| crystal | space group | system | method | remark | result |
|---|---|---|---|---|---|
| monoclinic HfO2 | P21/c | Sn on Hf's site next to W on Hf's site, charge +2, atom: W with 7 O at 1.87 to 2.23 Å, part of the defect | r2SCAN ΔSCF | such values missed their lab check, which had only other elements | W 4f XPS chemical shift vs. W on the Hf site (q = +2) -0.12 eV; initial-state contribution to the W 4f core-level shift relative to substitutional W on the Hf site in charge state +2 -0.14 eV; core-hole screening contribution to the W 4f binding-energy shift with respect to substitutional W_Hf with charge +2 0.02 eV |
| 180°-twisted heterobilayer of CdCl2 atop ZrSe2 with the stacking sequence AbC BaC | - | sites lettered from the bottom, anions in capitals, strained to a common lattice | r2SCAN+rVV10 | not checked against measurements | valence-band maximum (VBM) at Γ vs. vacuum above the slab -5.970 eV; layer-projected weight of the valence band maximum (VBM) on layer 1 from the bottom 100 %; layer-projected weight of the valence band maximum (VBM) on layer 2 from the bottom 0.00 %; E_CBM at M w.r.t. the vacuum above the top surface -5.116 eV; fraction of the CBM probability density in layer 1 from the bottom 100 %; fraction of the CBM probability density in layer 2 from the bottom 0.00 % |
| wurtzite AlN with 4.17% Li and 8.33% Hf on the cation sublattice | - | stress-free, one quasi-random Al42Hf4Li2N48 cell, uniform polarization reversal through the layered hexagonal structure | r2SCAN+rVV10 | this method missed its lab check; real films switch at far lower fields | intrinsic coercive field for forward switching, from the steepest slope of the energy path 22.5 MV/cm; backward-switching intrinsic Ec, from the steepest gradient of the energy–polarization path 22.1 MV/cm |
| BaF2(111) | - | reaction Ba(C2H5)2* → Ba vacancy + Ba(C2H5)2(g) at a top Ba atom (originally bonded to 7 F), 1.48 nm² cell | ωB97M-V//r2SCAN+rVV10 | not checked against measurements | energy required for desorption of the etch product 5.67 eV |